Calculated properties

Calculations on a neutral Vac_{Nb} center in Nb₃TaLi₄O₁₂ in R3, No. 146 (Wyckoff position 3a at (0, 0, 0.86), Nb-rich limit) with r2SCAN meta-GGA yield a formation energy of 13.98 eV.
Calculations on a neutral Vac_{O} center in barium tetragermanate (BaGe₄O₉) in P321, No. 150 (Wyckoff 3f, x = 0.52, y = 0, z = 0.5, oxygen-rich growth conditions) with r2SCAN meta-GGA yield a formation energy of 3.58 eV.